DFT results

Formula  Space group  experiment  Method  Remark  Formation energy [eV/atom]
IrPt3Si4  No. 6  -  GGA-PBEsol  -  -0.77
O6ScY3  No. 156  -  r²SCAN  doubtful: it includes the strain energy of another functional's geometry  -3.82
Al3Co  No. 44  Al3Co (phase not stated): formation enthalpy = -36.4 kcal/mol, or -0.395 eV/atom (298 K)  MACE-MPA-0 (machine-learned potential)  -  -0.24
ScB2N3  C2/m  -  LDA  doubtful: it includes the strain energy of another functional's geometry  -1.66
AgAu2Ge  No. 187  -  PET-OMat-S (machine-learned potential)  -  0.07
Mn3O8Pd2  No. 166  -  PBE+U  -  -1.28
In8SSe3  No. 156  -  MACE-MPA-0 (machine-learned potential)  doubtful: it includes the strain energy of another functional's geometry  -0.29
HgIn3MnTb  No. 63  -  GGA-PBE  -  -0.14
PtTe4V  No. 12  -  PET-OMat-S (machine-learned potential)  doubtful: it includes the strain energy of another functional's geometry  -0.29
C2SiTi  No. 160  -  PET-MAD-S 1.6+D3(BJ) (machine-learned potential)  -  -0.22
HfO2Sn  No. 150  -  GGA-PBE  doubtful: it includes the strain energy of another functional's geometry  -1.57
CdO2Zn  No. 156  -  MACE-MPA-0 (machine-learned potential)  -  -1.31